compound; space group; system; theory; remark; result
Ag2GeS2Te; Imm2; (100) surface, 4.1 Å film; r2SCAN+SOC; doubtful: it includes the strain energy of another functional's geometry; surface energy γ 0.25 J/m2
monoclinic In₄Ga₄P₇As; Cm, No. 8; cadmium substituting for indium (site 1 of 4), 1 in 12; DFT (r2SCAN); -; "cell parameter a 13.45 angstrom; unit-cell edge length b 4.019 angstrom; lattice parameter c 13.97 angstrom; ⟨dNN⟩ (dopant site, 4-fold coordination) 2.520 angstrom; relative change in mean atomic volume -0.173 %"